Calculated properties

When a nanosheet of ZrCl2 (zirconium chloride) is calculated with DFT (LDA), the ionization potential is 4.7 eV.
When FeGa3 intermetallic in P4_2/mnm (under biaxial strain of +2.4% in the (001) plane, other dimensions fixed) is calculated with LAK, the electron effective mass is 1.19 m_e.
We ran DFT-PBE on Sr3MgPtO6 (strontium magnesium platinum oxide) in R-3c (-2.4% uniaxial deformation along [1-100]) (remark: doubtful) and found that its hole mass (harmonic mean over directions) is 1.845 m_e.
We ran DFT-PBEsol on Hf4Mo3C3N4 in I4mm and found that its calculated band gap is 0.0 eV.
When Ca2TiCoO6 in P4/mmm is calculated with PET-OMat-S (machine-learned potential) (remark: without LO-TO splitting), the highest zone-center phonon is 760 cm-1.
We ran DFT-PBEsol on ordered HgS0.5Te0.5 in P3m1 and found that its volume is 30 Å³/atom.
When TiIrSi2 (titanium iridium silicide) in Pmc2_1 is calculated with DFT (LDA), the volume is 14 Å³/atom.
When MoSTe in R3m (+1.2% (0001) biaxial strain) is calculated with LDA+SOC, the calculated band gap is 0.3 eV.
We ran DFT-PBE on TaTiSi2 (tantalum titanium silicide) in Cmmm and found that its volume is 15 Å³/atom.
When KScZr2O6 in Pmm2 is calculated with DFT-PBEsol, the volume is 14 Å³/atom.
We ran DFT-PBE on Pd4S5F3 in Imm2 (pressure: 12 GPa) and found that its density of states within about 0.4 eV of the Fermi level is 0.573 states/eV per atom.
We ran revPBE on Co2Ni2PtSi3 (cobalt nickel platinum silicide) in Pm (at the lattice parameters of Co2Ni2GeSi3) and found that its density of states within about 0.2 eV of the Fermi level is 0.827 states/eV per atom, its spin polarisation near the Fermi level is -9.47 % and its largest spin moment on one atom is 0.505 μB.
We ran DFT-PBEsol on K2NiF4-type Sr2SnO4 in I4/mmm and found that its volume is 15 Å³/atom.
We ran DFT-PBE on YSc2InN4 in Pmm2 (+0.8% biaxial strain in the (001) plane) and found that its calculated smallest direct gap is 0.783 eV.
We ran PBE+U on K3PdMnO4 (potassium palladium manganese oxide) in Cmcm and found that its largest spin moment on one atom is 3.780 μB.
We ran MACE-MPA-0 (machine-learned potential) on TaBiSb2O10 in Pm (remark: without LO-TO splitting) and found that its highest zone-center phonon is 851 cm-1.
We ran DFT-PBE on AgTaO3 in Pm-3m and found that its calculated band gap is 1.8 eV.
When MgZnNBr in R3m (pressure: 1.5 GPa) is calculated with r2SCAN+rVV10, the calculated band gap is 1.8 eV.
When Sr4N2O in I4/mmm is calculated with MACE-MPA-0 (machine-learned potential), the elastic constant C11 is 121.6 GPa, the elastic constant C12 is 17.93 GPa, the elastic constant C13 is 18.43 GPa, the elastic constant C33 is 139.6 GPa and the elastic constant C44 is -12.40 GPa.
When MgMnSe2 in P-4m2 (at 1.5 GPa) is calculated with DFT-PBE, the highest zone-centre vibration of the computed cell is 290.2 cm⁻¹ and the largest spin moment on one atom is 4.023 μB.
We ran AM05 on ordered Sn1.5Ge0.5C in P3m1 and found that its density of states within about 0.2 eV of the Fermi level is 0.253 states/eV per atom.
We ran PBE+U on TmV2F11 (thulium vanadium fluoride) in I4/mcm and found that its lattice constant a is 8.593 Å and its lattice constant c is 10.20 Å.
When InAsO4 in Cmcm is calculated with DFT-PBE, the lowest optical phonon at the zone centre (negative if imaginary) is 71.18 cm⁻¹.
We ran r2SCAN+rVV10 on Sr2CrTiO6 (strontium chromium titanium oxide) in Fm-3m and found that its magnetic moment is 0.2 μB/atom.
We ran optB86b-vdW on a nanosheet of CrOBr (biaxial strain ε_∥ = +1.5%) and found that its hole mass (harmonic mean over directions) is 0.622 m_e and its largest spin moment on one atom is 2.840 μB.
We ran MACE-MPA-0 (machine-learned potential) on Y5Si3C in P63/mcm (+2.4% uniaxial strain along [1-100]) and found that its volume is 22 Å³/atom.
When ordered Ge0.75Si0.25O2 in Immm (-2.4% uniaxial deformation along [100]) is calculated with rigid-ion Morse (force field), the energy relative to the unstrained cell is 8.136 meV/atom and the uniaxial stress, positive in tension is -12.13 GPa.
When IrNi3Si4 (iridium nickel silicide) in Pm (+0.75% (010) biaxial strain) is calculated with GFN1-xTB (tight binding) (remark: doubtful: it relaxed to a cell whose proportions differ from the given one's by over 8%), the volume is 14 Å³/atom.
We ran PET-MAD-S 1.6 (machine-learned potential) on MgSnN2 (magnesium tin nitride) in P3m1 (at the lattice parameters of MgGeN2) and found that its bulk modulus is 242 GPa.
When Cs2LiCoF6 in R-3m (-1% biaxial strain in the (0001) plane) is calculated with SevenNet-0 (machine-learned potential), the energy relative to the unstrained cell is 0.574 meV/atom and the mean in-plane stress, positive in tension is -0.581 GPa.
When HfSn3O8 (hafnium tin oxide) in P2/m (under biaxial strain of +2.4% in the (001) plane, other dimensions fixed) is calculated with DFT-PBEsol, the electron effective mass is 0.22 m_e.
We ran DFT (r2SCAN) on TaNbCN in P4/mmm (+2.4% (100) biaxial strain) and found that its volume is 11 Å³/atom.